Formula; Symmetry; System; Theory; Result
Co9ZnGa2; P4/mmm; at 12 GPa; GAM; volume 11.0 Å³/atom
CdGa4Sb4Se; R3m; +1.6% biaxial strain in the (0001) plane; N12-SX; computed smallest direct gap 0.651 eV
Fe3Co3Pd2; P4mm, no. 99; at 9 GPa; r2SCAN; magnetic moment 1.84 μB/atom
TiCo6Si5; Cmmm, no. 65; at 3 GPa; PBEsol; magnetic moment 0.00 μB/atom